Calculated properties

With r²SCAN + a Boltzmann size-effect model, we obtain for MnP-type NiSi (Pnma) ((101) top surface, current along [010], single crystal with fully diffuse surfaces) (remark: not checked against measurements; its bulk resistivity comes from a calculation that missed its lab check) a 295 K resistivity of a square nanowire, 5 nm × 5 nm cross-section of 34.0 μΩ·cm, a 295 K resistivity of a square nanowire, 10 nm × 10 nm cross-section of 21.8 μΩ·cm and a 295 K resistivity of a square nanowire, 20 nm × 20 nm cross-section of 15.4 μΩ·cm.
Calculations on polar Pca2₁ HfO₂ containing Sc on 12.5% of cation sites together with compensating O-site vacancies on 3.12% of O sites ((001) film at +2% biaxial strain, one quasi-random Hf28Sc4O62 cell) with r²SCAN+rVV10 yield a density of 9.409 g/cc and an effective polar phonon frequency of 279 1/cm.
With r²SCAN+rVV10, we obtain for the reaction Si-O + H2O → Si-OH + H-O of one molecule with one Si-O bond in hybrid organosilica glass (SiCOH) with CH₂ substituted for one in four bridging oxygens (simulation cell Si₃₂C₁₆O₄₈H₃₂) (at one 1.63 Å bond picked as typical, with the attacked Si bonded to 2 O and 2 C, and the leaving O to 2 Si at an angle of 145° to the bond) (remark: the glass is a bond-switching model) a ΔE_ZPE (free gas + empty glass → pre-reactive complex) of 0.08 eV and a zero-point vibrational energy correction to the reaction energy (isolated molecule and bare glass as reactants) of 0.11 eV.
With r²SCAN with semicore states, we obtain for an O atom (bonded to 2 In and 1 Zn at 1.87 to 2.11 Å) in amorphous mixed oxide of indium, gallium and zinc in the atomic proportions 2:1:2 (defect-free, quenched sample 1) (remark: such values missed their lab check; a learned potential made the glass) a ¹⁷O quadrupolar coupling constant C_Q of 4.65 MHz.
Calculations on the Si-terminated fluorite CoSi2(111) / 4 atomic planes of bcc Mo(110) / Si-terminated fluorite CoSi2(111) junction (listed from the bottom up, matched at 8:15:8 surface cells, strained by up to 3%, each crystal's close-packed rows turned from the last one's by 5° then 5°, the two leads aligned) with LAK + Landauer transport (remark: the same calculation in r2SCAN missed its lab check on sharp joins of pure metals; an idealized interface) yield a resistance–area product (RA) of 2.73 fΩ m², a mean electron reflectance of 68.7 % and a G/A (Landauer) of 0.2514 ×10¹⁵ S/m².
Calculations on the gas-phase reaction Ru(tmm)(CO)2 + Si(CH3)(OSiH3)3 → Ru(Si(OSiH3)3)(CH3)(tmm)(CO)2 (second reactant: a molecular model of a methyl; surface modeled: a low-k organosilicate; tmm: trimethylenemethane) with ωB97X-D3(BJ) (remark: the pair has a much lower bound form, so the molecule may stay on the site instead) yield a Δ_rS(298 K, 1 bar) of -208.9 J/(mol K) and a zero-point energy difference (products minus reactants) of 7.8 kJ mol⁻¹.
With DD-PBE0 on HSE06 geometries, we obtain for interstitial vanadium (V, which isn't a vacancy) in diamond cubic Si (Fd-3m) (charge 0, spin 5/2, about Td symmetry, nucleus: Si with 4 Si at 2.31 to 2.35 Å, 4.8 Å from the atom with the most spin, mean of 4 alike) (remark: the ground state is unsure; the isotropic part lacks core polarization) a Si-29 contact hyperfine constant of -3.35 MHz and an axial spin-dipolar term b of the ²⁹Si A-tensor (A∥ = a_iso + 2b) of -0.13 MHz.
With ωB97M-V//r²SCAN+rVV10, we obtain for the reaction Sn* + F* + Al(CH3)3(g) → Sn(CH3)* + AlF(CH3)2(g) at a top Sn atom (originally bonded to 5 O and 1 F) on fluorine-terminated rutile SnO₂(110) at 9.3 F nm⁻² (1.29 nm² cell) (remark: not checked against measurements; a state may be metastable; sensitive to the slab's thickness) an energy change on ligand uptake of -1.68 eV.
With r²SCAN ΔSCF, we obtain for an O atom (neighbours In at 2.12 Å (which has 5 O), In at 2.15 Å (5 O), In at 2.24 Å (4 O), In at 2.43 Å (5 O); 2.59 Å from the defect) at interstitial H (charge -1; as H on metal; nearest metals In at 1.9 Å, In at 1.9 Å, In at 2.6 Å, In at 2.6 Å and In at 3.8 Å) in amorphous-phase In₂O₃ (remark: not checked against measurements; a learned potential made the glass; usually not the lowest form at this charge; without the cell's charged background, about 0.2 eV higher per unit of positive charge) an O 1s core-level binding energy shift relative to the O average in the defect-free film of -0.02 eV.
Calculations on a Ga atom (bonded to 5 O; 3.78 Å from the defect) at an O vacancy (charge +2; the missing O was bonded to 1 Ga and 3 Zn; nearest metals Ga at 2.5 Å, Zn at 2.6 Å, Zn at 2.7 Å, Zn at 2.8 Å and Ga at 3.6 Å) in amorphous Ga-Zn oxide (Ga:Zn = 1:1) with HSE06 on r²SCAN geometries (remark: such values missed their lab check; a learned potential made the glass; includes a lasting rearrangement of the glass) yield a ⁷¹Ga C_Q of 13.6 MHz.
With r²SCAN+rVV10, we obtain for the etch step (*N)SiF3 + HCl(g) → *NH + SiClF3(g) (HCl breaking the last Si-N back bond; once the site has reacted with 2 HF) on a-Si₃N₄ with 4.3 NH₂/nm² and 4.3 NH/nm² (at the Si that starts bonded to F at 1.58, F at 1.58, F at 1.58 and N at 1.67 Å, whose 1.67 Å bond breaks, 1.16 nm² cell) (remark: one patch of a glass that a learned potential made; one site of one small amorphous model; the surface is metastable, as it has a lower form) a slab valence band maximum (VBM) including surface states, relative to vacuum, before reaction of -5.13 eV and an E_LUMO − E_vac of the slab before reaction of -1.17 eV.
With harmonic transition-state theory on r²SCAN+rVV10//rev-vdW-DF2, we obtain for AlCl₃(ads) → AlCl₂(ads) + Cl(ads) on the Rh(211) surface (remark: the same calculation in rev-vdW-DF2 missed its lab check on barriers; it probably has a faster way to split; the slab's lower magnetic state isn't used) a log10 of the forward rate constant in s⁻¹ at 200 °C of 12.2, a log10 of the forward rate constant in s⁻¹ at 300 °C of 12.3, a log10 of the forward rate constant in s⁻¹ at 400 °C of 12.3, a log10 of the reverse rate constant in s⁻¹ at 300 °C, per site at unit coverages of 8.0 and a log10 of the reactive sticking coefficient at 300 °C of 0.0.
With rev-vdW-DF2, we obtain for the reaction CH3CH2CH* → CH3CH2C* + H* on Ni-terminated δ-Ni2Si(100) (axes b < a < c) a C-H separation at the saddle point for the dissociating bond of 1.73 angstrom, a ν‡ (magnitude of the imaginary frequency, fixed slab) of 568 1/cm, a transition-state net Bader charge of the adsorbate of -0.82 e and an E_ZPE(TS) − E_ZPE(IS) of -0.16 eV.
Calculations on the reaction BuPO3H2 → C4H10O3P* + H* (by C-H scission; BuPO3H2 = butylphosphonic acid) on clean Pt(111) surface (1.07 nm² cell) with r²SCAN+rVV10 (remark: its electronic state is in doubt) yield a d_TS(C–H) of the bond cleaved in the reaction of 1.51 angstrom and a lower limit of the transition-state imaginary frequency of 963 1/cm.
Calculations on an O atom (bonded to 1 In, 1 Ga and 1 Zn; 3.56 Å from the defect) at an O vacancy (charge +2; the missing O was bonded to 1 Ga and 2 Zn; nearest metals Zn at 2.3 Å, Zn at 3.0 Å, Ga at 3.4 Å, Zn at 3.5 Å and Ga at 3.6 Å) in amorphous-phase InGaZnO₄ with r²SCAN (remark: not checked against measurements; a learned potential made the glass; includes a lasting rearrangement of the glass; without the cell's charged background, about 0.2 eV higher per unit of positive charge; with the core hole its sign may differ) yield an initial-state contribution to the O 1s binding energy shift from the average over O atoms in the defect-free film of -0.02 eV and a defect-induced initial-state shift in the O 1s binding energy of the same atom of -0.04 eV.
With DD-r²SCAN, we obtain for a defect pair of a nitrogen interstitial defect and a nitrogen interstitial defect in monoclinic HfO₂ (P2₁/c, monoclinic) (in its lowest form at each charge) (remark: not checked against measurements) a relaxation volume in charge state 0 of 13.1 Å^3, a dE_f/dε for biaxial strain in the (001) plane, tension positive, q = 0 of -99 meV/% and a strain coefficient of the formation energy for uniaxial stress along [100], tension positive, charge state q = 0 of -55 meV/%.